DFT results

compound; space group; system; experimental value; functional; remark; result
Hf2B2O7; P21/m; -; -; hybrid DFT (HSE06); without LO-TO splitting; highest Γ-point phonon frequency 1154 cm^-1
triclinic Sc2Ga5RhO12; No. 2; -; -; DFT (r2SCAN); -; calculated energy gap 2.07 eV
cubic zirconium dialuminide; No. 227; -; -; DFT (r2SCAN); -; bulk modulus 122 GPa
aluminium nitride; -; -; band gap 6.2 eV (adamantine, 300 K); DFT-LDA; -; calculated energy gap 4.42 eV
monoclinic La3RhC4; No. 12; -; -; r2SCAN+rVV10; -; bulk modulus 102 GPa
Sc2ZrN3; I4/mmm; -; -; DFT (r2SCAN); -; net spin moment 0.00 μB/atom
tetragonal tin monotelluride (100) surface; No. 87; -; SnTe (Fm-3m): electron affinity 4.2 eV (8e+20 carriers per cm³, from Al-Al2O3-SnTe junction, tunnelling); HSE06, as a correction to r2SCAN+rVV10; -; "IP_HSE06 4.63 eV; EA (HSE06) 3.78 eV"
orthorhombic Ti7In2Ga2B8; No. 31; -; -; DFT (PBEsol); -; "shear modulus 101 GPa; Young's modulus E 251 GPa"
tetragonal scandium oxyiodide; No. 83; -; -; hybrid DFT (HSE06); -; net spin moment 0.00 μB/atom
orthorhombic TlBi2B5O12; No. 62; -; -; HSE06+D3; -; formation energy from the elements -1.95 eV atom⁻¹
monoclinic CaHf8Sn7S24; No. 6; -; -; r2SCAN+rVV10; -; "mass density 5.47 g cm⁻³; formation energy ΔE_cp relative to the most competing phases 11 meV/atom; atomisation energy per atom 5.23 eV atom⁻¹"
LaAu2Si2; I4/mmm; neutral La vacancy; -; DFT (r2SCAN); -; vacancy-induced Δμ_tot 0.00 μB
rock salt vanadium(IV) carbide; -; -; density 5.77 g/cm³ (face-centred cubic), cohesive energy 6.875 eV per atom (NaCl type); DFT (r2SCAN); -; "mass density 5.87 g cm⁻³; formation energy ΔE_cp relative to the most competing phases 73 meV/atom; atomisation energy per atom 6.67 eV atom⁻¹; Fermi-level density of states 0.54 per eV per atom"
monoclinic La2TiIrO6; No. 14; -; -; DFT (r2SCAN); -; bulk modulus 189 GPa
monoclinic PdPtSi2 (011) surface; No. 11; sites: 2; -; the study of adsorption in the RPA (on RPBE's orbitals and structures); -; RPA energy of atop CO relative to its most stable non-atop site -0.23 eV
monoclinic Bi2Sc3SbO12; No. 13; gap: HSE06, wavelength: 589, thickness: 500; -; an independent-particle absorption spectrum with spin-orbit coupling (r2SCAN, with HSE06's shift); -; "calculated SOC-included offset of the absorption edge above E_g 0.12 eV; refractive index at 589 nm including spin-orbit coupling 2.21; birefringence Δn at 589 nm including spin-orbit coupling 0.085"